We ran DFT (r2SCAN) on Pd6Ag2Sn (C2/m) and found that its occupation n_5p per Sn atom is 2.5 and its occupied Sn 5p band centre relative to EF is -4.07 eV.

We ran DFT (r2SCAN) on Ni3Ir3Ga2 (Pmmm, no. 47) and found that its occupation n_3d per Ni atom is 8.8, its occupied Ni 3d band centre relative to EF is -1.95 eV, its occupation n_5d per Ir atom is 8.1, its occupied Ir 5d band centre relative to EF is -3.26 eV, its occupation n_4s per Ga atom is 1.1 and its occupied Ga 4s band centre relative to EF is -8.12 eV.

We ran DFT (r2SCAN) on InGaF4 (C2/c, no. 15) and found that its occupation n_5s per In atom is 1.8, its mean energy of the filled indium 5s states measured from the valence band edge is -1.73 eV, its occupation n_5p per In atom is 0.5, its mean energy of the filled indium 5p states measured from the valence band edge is -3.96 eV, its occupation n_4s per Ga atom is 0.4 and its mean energy of the filled gallium 4s states measured from the valence band edge is -8.35 eV.

We ran r²SCAN+rVV10 on beta-BiI and found that its occupation n_6s per Bi atom is 1.9, its mean energy of the filled bismuth 6s states measured from the valence band edge is -10.33 eV, its occupation n_6p per Bi atom is 2.8, its occupation n_5p per I atom is 5.2 and its mean energy of the filled iodine 5p states measured from the valence band edge is -2.59 eV.

We ran DFT (r2SCAN) on La2Rh4CuP3 (P-4m2, no. 115) and found that its occupation n_3d per Cu atom is 9.7, its occupied Cu 3d band centre relative to EF is -3.05 eV, its occupation n_3p per P atom is 3.5 and its occupied P 3p band centre relative to EF is -4.55 eV.

We ran DFT (r2SCAN) on monoclinic PrSc3(BO3)4 and found that its occupation n_5d per Pr atom is 1.1, its mean energy of the filled praseodymium 5d states measured from the valence band edge is -2.93 eV, its occupation n_3d per Sc atom is 1.1, its mean energy of the filled scandium 3d states measured from the valence band edge is -3.16 eV, its occupation n_2p per B atom is 1.0 and its mean energy of the filled boron 2p states measured from the valence band edge is -4.39 eV.

When C11H15AgCl2N2O6S (P21, no. 4) is calculated with r²SCAN+rVV10, the occupation n_4d per Ag atom is 9.9, the mean energy of the filled silver 4d states measured from the valence band edge is -1.93 eV, the occupation n_2p per C atom is 2.7, the mean energy of the filled carbon 2p states measured from the valence band edge is -5.56 eV, the occupation n_2p per O atom is 4.9 and the mean energy of the filled oxygen 2p states measured from the valence band edge is -4.43 eV.

We ran r²SCAN+rVV10 on Cr2SeSBr2 (Pmm2, no. 25) and found that its occupation n_3d per Cr atom is 4.7, its mean energy of the filled chromium 3d states measured from the valence band edge is -2.17 eV, its occupation n_4p per Se atom is 4.5, its mean energy of the filled selenium 4p states measured from the valence band edge is -2.87 eV, its occupation n_3p per S atom is 4.7 and its mean energy of the filled sulfur 3p states measured from the valence band edge is -3.00 eV.